formula  space group  functional  plasma frequency [eV]  rms Fermi velocity [×10⁵ m/s]  resistivity times mean free path [×10⁻¹⁶ Ω m²]  lowest plasma frequency [eV]  highest plasma frequency [eV]  resistivity times mean free path along best axis [×10⁻¹⁶ Ω m²]
PdRhCa2  No. 123  r2SCAN meta-GGA  5.45  8.38  14.3  4.87  5.71  13.4